vdW-DF-cx predicts that Mg2SnSiN4 in I-42m has a formation enthalpy of -0.84 eV/atom.
r²SCAN predicts that half-Heusler MgCuSb in F-43m has a formation enthalpy of -0.34 eV/atom.
r²SCAN gives Y3GeTe2 in P-3m1 a formation enthalpy of -1.49 eV/atom.
r²SCAN gives ordered CoSi0.25Ge0.75 in Cm a formation enthalpy of -0.14 eV/atom.